First-principles data

Q: What does TASK give for FePt3(10-11) surface (P63/mmc) (t_film = 9.7 Å)?
A: The D(E) averaged from about 0.2 eV below to about 0.2 eV above EF is 0.725 states/eV per atom, the spin polarisation in the vicinity of the Fermi level is -19.86 % and the maximum atom-resolved spin moment is 3.670 μB.